Simulation summary

Formula & Symmetry & Functional & Remark & Result \\
\hline
Ca$_2$HgO$_3$ & R$\bar{3}$m & r2SCAN meta-GGA & doubtful: two programs disagree under PBEsol & average electron effective mass 0.89 m₀ \\
MgGa$_2$Se$_4$ & I$\bar{4}$2m & DFT (PBEsol) & doubtful & directional harmonic mean hole mass ⟨1/m$_h$*⟩⁻¹ 0.326 m₀ \\